Simulation summary

MoW₆(110) in C2/m, 8.6 Å thick layer
functional: PBEsol
mean distance to the nearest neighbour: 2.612 Å
distance between the film's outermost nuclei: 7.647 Å
shortest distance between two atoms: 2.520 Å

InGa3AlP5 in R3m, (11-20) surface, 7.8 Å film
functional: r2SCAN
mean distance to the nearest neighbour: 2.350 Å
distance between the film's outermost nuclei: 6.832 Å
shortest distance between two atoms: 2.313 Å

AlNaSSe(112̄0) in R3m, 5.4 Å thick layer
functional: LDA
mean distance to the nearest neighbour: 2.418 Å
distance between the film's outermost nuclei: 4.204 Å
shortest distance between two atoms: 2.209 Å

Ta2V3CN4 in I4/mmm, (110) surface, 8.4 Å film
functional: PBEsol
mean distance to the nearest neighbour: 2.032 Å
distance between the film's outermost nuclei: 6.744 Å
shortest distance between two atoms: 1.918 Å

germanium phosphide in C2/m, free-standing 2D crystal, 2 monolayers
functional: PBE+D3(BJ)
mean distance to the nearest neighbour: 2.360 Å
height between the outermost atoms: 10.96 Å
mean spacing of the layers: 6.029 Å

PtIrGe₂(010) in Pmc2₁, 6.3 Å thick layer
functional: PBE
mean distance to the nearest neighbour: 2.440 Å
distance between the film's outermost nuclei: 4.751 Å
shortest distance between two atoms: 2.430 Å

FeCo2 in P-3m1, (0001) surface, 6.1 Å film
functional: PBEsol
mean distance to the nearest neighbour: 2.440 Å
distance between the film's outermost nuclei: 3.964 Å
shortest distance between two atoms: 2.440 Å

Ag₂LiGe(110) in Fm3̄m, 6.8 Å thick layer
functional: PBE
mean distance to the nearest neighbour: 2.745 Å
distance between the film's outermost nuclei: 4.645 Å
shortest distance between two atoms: 2.695 Å

rock salt calcium telluride(001) in Fm3̄m, 18.9 Å thick layer
functional: PBEsol
mean distance to the nearest neighbour: 3.122 Å
distance between the film's outermost nuclei: 15.92 Å
shortest distance between two atoms: 3.070 Å

monoclinic indium germanate(110), 10.6 Å thick layer
functional: PBE
mean distance to the nearest neighbour: 1.847 Å
distance between the film's outermost nuclei: 9.927 Å
shortest distance between two atoms: 1.759 Å

In₂AsSb(100) in Pmn2₁, 6.8 Å thick layer
functional: PBE
mean distance to the nearest neighbour: 2.717 Å
distance between the film's outermost nuclei: 5.239 Å
shortest distance between two atoms: 2.652 Å

1T-titanium diselenide in P3̄m1, free-standing 2D crystal, 2 monolayers
functional: PBE+D3(BJ)
mean distance to the nearest neighbour: 2.544 Å
height between the outermost atoms: 9.080 Å
mean spacing of the layers: 5.941 Å